Q: What does HSE give for the (Zn_Si + Ge_Si) complex in Si (charge -1, spin 1/2, about Cs symmetry, nucleus: Si with 4 Si at 2.35 to 2.36 Å, 5.95 Å from the atom with the most spin, mean of 2 alike) (remark: sensitive to the k-mesh)?
A: The Voronoi atomic spin population ρ is 0.028 electrons, the l = 0 projected spin population in the atom's PAW sphere is 0.002 electrons, the atomic p spin population ρ_p (PAW sphere) is 0.011 electrons and the integrated d spin density inside the atomic PAW sphere is 0.001 electrons.

Task: estimate the ωB97M-V//ωB97X-D3(BJ) result for the gas-phase dissociative electron attachment e⁻ + Zr(MeCp) → Zr⁻ + MeCp (remark: not checked against measurements; a ground state's spin is unsure; an atom's spin-orbit lowering may be too small).
Answer: minimum energy thermochemically required for the reaction at 0 K 3.59 eV

Task: estimate the vdW-DF2 result for SiCl₄ adsorbate on a clean TiC(100) substrate (0.82 intact molecules per nm²).
Answer: minimum Si-C distance between adsorbate Si and surface C 1.84 Å

Task: estimate the LAK on r2SCAN geometries result for a Zn atom (neighbours O at 1.96, 1.97, 2.10 and 2.11 Å; H at 1.74 Å; nearest metal Zn at 2.93 Å; 1.74 Å from the defect) at interstitial H (charge 0; as H on metal; nearest metals Zn at 1.7 Å, Zn at 1.8 Å, In at 2.3 Å, In at 2.7 Å and Zn at 3.5 Å) in amorphous ternary oxide containing indium and zinc in a mole ratio of 1 to 2 (remark: a learned potential made the glass; this form is never the stable one in HSE06).
Answer: site-projected s spin magnetisation (PAW sphere) 0.001 electrons, p-electron spin moment of the atom within its PAW sphere 0.006 electrons and d contribution to the atomic spin moment inside the PAW sphere 0.056 electrons

Q: What does LAK give for Li₂CdSn [Fm-3m, no. 225] (r2SCAN-relaxed structure) (remark: the lattice has imaginary phonons at 295 K in one or more functionals)?
A: The product of bulk resistivity and electron mean free path, ρ₀λ, for constant mean free path is 13.1 ×10⁻¹⁶ Ω m².

Task: estimate the harmonic transition-state theory on optB88-vdW//rev-vdW-DF2 result for the decomposition of surface-bound CHNH to surface-bound CNH and hydrogen adatom on W(110) (remark: the same calculation in rev-vdW-DF2 missed its lab check on barriers).
Answer: decadic logarithm of the forward rate coefficient in s⁻¹ at 200 °C 1.7, decadic logarithm of the forward rate coefficient in s⁻¹ at 300 °C 3.7, decadic logarithm of the forward rate coefficient in s⁻¹ at 400 °C 5.1 and log10 of the backward rate constant in site⁻¹ s⁻¹ at 300 °C and unit coverages 3.0

Task: estimate the r²SCAN result for a Zn atom (bonded to 5 O; 3.77 Å from the defect) at an O vacancy (charge 0; the missing O was bonded to 2 In and 2 Zn; nearest metals Zn at 1.6 Å, Zn at 1.8 Å, In at 1.9 Å, In at 2.8 Å and Zn at 2.9 Å) in amorphous ternary oxide containing indium and zinc in a mole ratio of 1 to 3 (remark: such values missed their lab check; a learned potential made the glass).
Answer: electric quadrupole interaction constant C_Q(⁶⁷Zn) 15.0 MHz and η_Q 0.28

Q: What does HSE06-D3(BJ)//r2SCAN+rVV10 give for the reaction Mg* + F* + HBr(g) → MgBr* + HF(g) at a top Mg atom (originally bonded to 5 F) on (110) facet of MgF₂ (surface area of 1.58 nm² per cell) (remark: not checked against measurements; a state may be metastable)?
A: The reaction energy of the ligand's uptake is 0.78 eV.

Q: What does PBE0-D3(BJ) give for the gas-phase reaction TeH(iPr) → Te + C3H8 (remark: not checked against measurements; the products need a change of spin)?
A: The Δ‡H at 298 K (one step) is 151.6 kJ mol⁻¹ and the entropy of activation at 298 K and 1 bar (one step) is -5 J/(mol K).

Task: estimate the r2SCAN+rVV10 result for perovskite-phase SrTiO₃ ((110) film clamped to the lattice of LaNiO3, space group Imm2, pseudocubic axes a ≤ b) (remark: not checked against measurements).
Answer: a 3.883 Å, lattice parameter b 3.883 Å, c-axis length 3.806 Å, formula-unit volume 57.34 Å³, average M–X–M angle between connected octahedra 169.8 degrees and max. cell-angle deviation from 90° 2.3 degrees

Q: What does transition-state theory on ωB97M-V//r2SCAN+rVV10 give for the reaction Ru(tmm)(CO)3 → Ru(tmm)(CO)2* + CO (Ru(tmm)(CO)3 = tricarbonyl(trimethylenemethane)ruthenium) at a full inhibitor layer of 1,2,4-triazole (bound by triazole + NH2* → C2H2N3* + NH3; 3.4 per nm²), less one molecule per cell, on NH₂/NH-terminated amorphous Si₃N₄ (4.3 NH₂/nm², 4.3 NH/nm²) (1.16 nm² surface unit cell, gas-phase pressure of 10 Pa) (remark: not checked against measurements; its edge-sharing tetrahedra may be unusually reactive; one patch of a glass that a learned potential made; the slab has a lower form; with estimated vibrations)?
A: The lg(r_net / s⁻¹) per site, competing pathways excluded, T = 150 °C is -11.8, the lg(r_net / s⁻¹) per site, competing pathways excluded, T = 250 °C is -9.6 and the lg(r_net / s⁻¹) per site, competing pathways excluded, T = 350 °C is -8.1.

Q: What does r2SCAN-D4//ωB97X-D3(BJ) give for the entrance-channel complex of the gas-phase AlH(CH₃)₂ + H₂O₂ → Al(CH₃)₂(OOH) + H₂ protolysis (in the singlet electronic state) (remark: not checked against measurements)?
A: The enthalpy change from the free reactants at 298 K is -80.6 kJ mol⁻¹.